At the PBEsol level, ordered In$_{0.75}$Ga$_{0.25}$As [Amm2, No. 38] (+3% equibiaxial strain in (001)) shows an average volume per atom of 29.2 A^3/atom.
According to LDA, Hg4ZnSe2Te3 [R3m] has an average volume per atom of 30.8 A^3/atom.
At the r2SCAN-L level, PdAl$_2$ [Fm$\bar{3}$m, No. 225] shows an average volume per atom of 17.2 A^3/atom.
At the PBEsol level, Mn5Au [P-62m] shows an average volume per atom of 11.3 A^3/atom.
At the rev-vdW-DF2 level, Hf$_2$VS$_6$ [R$\bar{3}$, No. 148] shows an average volume per atom of 20.3 A^3/atom.
According to r2SCAN, Al2Ge3 [Fmmm] has an average volume per atom of 17.5 A^3/atom.
At the PET-OMat-S (machine-learned potential) level, Ba3MnO4 [R-3c] shows an average volume per atom of 19.8 A^3/atom.
According to PBEsol, MgCdHg$_2$Se$_4$ [P3m1, No. 156] (P3m1 ordered phase, 40% dissimilar pairs) has an average volume per atom of 28.1 A^3/atom.
According to r2SCAN, Nb3VO8 [Pmmm] (-2.4% uniaxial strain along [100]) has an average volume per atom of 11.4 A^3/atom.
According to PET-OMat-S (machine-learned potential), W$_2$S$_3$ [P2$_1$/m, No. 11] (-0.5% equibiaxial strain in (001)) has an average volume per atom of 16.6 A^3/atom.
According to PET-OMat-S (machine-learned potential), FePd$_4$Co$_4$ [C2/m, No. 12] has an average volume per atom of 13.2 A^3/atom.
At the PET-OMat-S (machine-learned potential) level, MnPtFe$_4$ [Cmmm, No. 65] shows an average volume per atom of 12.9 A^3/atom.